Simulation summary

Crystal & System & Theory & Remark & O 1s binding energy shift in the initial-state approximation, relative to the O mean in the pristine film [eV] & O 1s binding energy shift in the initial-state approximation, relative to the same atom without the defect [eV] \\
\hline
glassy InGaZnO$_{4}$ & O atom (bonded to 1 Ga and 2 Zn; to 1 Ga and 3 Zn without the defect; 2.81 Å from the defect) at an O vacancy holding two H (charge 0; as two H on metals; the missing O was bonded to 3 In and 1 Zn; nearest metals In at 2.1 Å, In at 2.3 Å, Zn at 2.3 Å, In at 2.4 Å and Zn at 2.9 Å) & DFT-r2SCAN & not checked against measurements; a learned potential made the glass; includes a lasting rearrangement of the glass; with the core hole its sign may differ & 0.21 & -0.23 \\